Crystal, Symmetry, Theory, Result
Sc2FeNiGa4, Amm2, r²SCAN, average atomic basin volume of scandium from Bader analysis 11.4 Å^3; average atomic basin volume of iron from Bader analysis 15.7 Å^3; average atomic basin volume of nickel from Bader analysis 15.8 Å^3; average atomic basin volume of gallium from Bader analysis 17.8 Å^3
Y2IrAgGa4, Amm2, r²SCAN, perceptual lightness L* 76; CIE a* 0.00; colour coordinate b* 5; C*_ab 5